- AlRuZr (P31m, trigonal), neutral Al vacancy, 27-atom simulation cell, with respect to the elemental phases: BEEF-vdW (remark: doubtful: it includes the strain energy of another functional's geometry) defect formation energy 2.6 eV
- Co2Ni2Cu (P-3m1), (10-10) surface, 6.4 Å film: GGA-PBEsol magnetic moment 0.9 Bohr magnetons per atom